First-principles data

At the r2SCAN+U level, Ag2ZnMnO4 [P2/m] shows a maximum on-site magnetic moment of 2.71 μB, a magnetisation μ0M of 0.00 T and an E(lowest non-FM order) − E(FM) of -3 meV per magnetic atom.
According to HSE06, alpha-thorium silicate has a calculated bandgap of 6.99 eV.
At the r²SCAN level, the (110) surface of Ni3B [Pnma] (no spin) shows an E_surf of 2.57 J m⁻².
According to r2SCAN+rVV10, Ba2ScCl7 [P21] has a formation energy from the elements of -2.81 eV atom⁻¹.
At the r²SCAN level, LaRhGe [Pnma] shows a bulk modulus K of 100 GPa.
At the r2SCAN+rVV10 level, InGeTe3 [P-31m] shows a bulk modulus K of 27 GPa.
At the derived from G0W0@HSE06 level, ordered ZnSe0.5S0.5 [P-4m2] shows a G0W0 correction to the HSE06 band gap of 0.65 eV.
According to r²SCAN, Pt3Ge(301) [I4/mcm] has a WF of 5.02 eV.
At the HSE06 level, In3AsP2 [Cc] shows a calculated bandgap of 1.07 eV.
According to r²SCAN, AuBe5-type ZrNi5 [F-43m] has a magnetic moment of 0.26 Bohr magnetons per atom.
According to r²SCAN, MgMnGe [P4/nmm] has a formation energy from the elements of -0.30 eV atom⁻¹.
According to HSE06, Cs2Pd2RhSe4 [Fmmm] has a calculated bandgap of 1.53 eV.
According to r2SCAN+U+rVV10, MgVO3 [Cmcm] has a calculated smallest direct band-gap energy Eg,dir of 2.52 eV.
According to PBEsol, Ti2Fe4Al3 [R-3m] has a density of 5.62 g cm⁻³, an energy relative to competing phases of 170 meV/atom and a DOS at the Fermi level of 1.11 per eV per atom.
According to derived from diffusion Monte Carlo on cohesion (with LDA's fixed nodes) and from the RPA on formation and cohesion (on r2SCAN's orbitals), rhombohedral SbI3 [R-3] has a cohesive energy missed by the RPA of 0.06 eV atom⁻¹.
According to r²SCAN, Ti5Sb(131) [Cmmm] has an E_surf of 1.60 J m⁻².